With HSE06 (partly with r2SCAN force constants) + T-matrix and Boltzmann transport, we obtain for sulfur incorporated on the oxygen sublattice (SO) in rutile germanium dioxide (neutral, averaged over directions) (remark: the same calculation in r2SCAN missed its lab check) a threshold defect concentration (lowering the lattice thermal conductivity at 300 K by 10%) of 3.7e+19 cm⁻³ and a threshold defect concentration (lowering the lattice thermal conductivity at 300 K by 50%) of 5.9e+20 cm⁻³.
Calculations on phosphorus incorporated on the silicon sublattice (PSi) in 4H-silicon carbide (No. 186) (4H polytype, quasi-cubic (k) Si site, charge +1, no free-carrier scattering, averaged over directions) with r2SCAN + T-matrix and Boltzmann transport (remark: this method missed its lab check on dopants that give free carriers; the defect's scattering is probably a little low) yield a threshold defect concentration (lowering the lattice thermal conductivity at 300 K by 10%) of 3.3e+20 cm⁻³.